Computed values

Compound	Symmetry	System	Method	Remark	Result
amorphous Al2O3 with 7.2 OH per nm²	-	reaction PCl3 → PCl2(HO)* + Cl* (in which its P-Cl bond parts, with what it took from the surface in brackets), 1.11 nm² cell	r²SCAN+rVV10	not checked against measurements; a product has no bond to the surface, and might desorb; one patch of a glass that a learned potential made; the slab has a lower form	adsorbed-product state energy with respect to the isolated reactants (with annealing of the surface) -1.32 eV
amorphous In2O3	-	O atom (bonded to 4 In; 3.23 Å from the defect) at an O vacancy (charge +2; the missing O was bonded to 4 In; nearest metals In at 2.3 Å, In at 2.5 Å, In at 2.5 Å, In at 2.6 Å and In at 3.1 Å)	r²SCAN	not checked against measurements; a learned potential made the glass; without the cell's charged background, about 0.2 eV higher per unit of positive charge; with the core hole its sign may differ	O 1s binding energy shift without final-state effects, relative to the O average in the defect-free film 0.20 eV; initial-state chemical shift of the O 1s XPS binding energy from the same atom's defect-free value 0.29 eV
B$_{4}$C	Cm	Si interstitial (Si$_\text{i}$)	r²SCAN with HSE06 band edges	a lower state may be missing; the guest may have taken a host atom's site	lowest stable net charge -2 e
F-doped Σ7 (321)[-111] symmetric tilt grain boundary in fcc Rh	-	lowest-energy interstitial site, one solute atom per 0.81 nm²	r²SCAN	this method missed its lab check	solute segregation energy, referenced to a substitutional site in bulk Rh (negative values favour segregation) -0.73 eV
amorphous InGaZnO$_{4}$ (a-InGaZnO$_{4}$)	-	Zn atom (with a share of the trapped electrons; neighbours O at 2.00, 2.02 and 2.05 Å; nearest metal Zn at 2.51 Å; 1.75 Å from the defect) at an O vacancy (charge 0; the missing O was bonded to 1 Ga and 3 Zn; nearest metals Zn at 1.7 Å, Zn at 1.8 Å, Ga at 1.8 Å, Zn at 2.6 Å and In at 3.4 Å)	r²SCAN	not checked against measurements; a learned potential made the glass; with the core hole its sign may differ	Zn 1s binding energy shift without final-state effects, relative to the Zn average in the defect-free film 0.89 eV; initial-state chemical shift of the Zn 1s XPS binding energy from the same atom's defect-free value 0.70 eV
elementary step *Ti(NH)Br$_{4}$ → *Ti(HBr)NBr$_{3}$ on the N/Ti-terminated (100) surface of TiN	-	-	optB88-vdW//rev-vdW-DF2	this method puts whole depositions too far uphill	energy of reaction with all species adsorbed separately 1.41 eV
Langmuir–Hinshelwood reaction between Mo(NH)Br$_{3}$* and H* giving Mo(NH)Br$_{2}$* and HBr* on Mo/N-terminated beta-Mo$_{2}$N(001)	-	-	rev-vdW-DF2	this method puts whole depositions too far uphill; the program warned about an electronic state	energy of reaction with all species adsorbed separately 2.19 eV
gas-phase reaction VF4 + H2O → VF3(OH) + HF	-	-	PBE0-D3(BJ)	not checked against measurements; the saddle lies below the separated products; the barrier from the reactants' complex may be much higher	single-step enthalpy barrier at 298 K from separated reactants 17.6 kJ/mol; entropy of the transition state relative to the separated reactants at 298 K and 1 bar, single step -152 J/(mol K)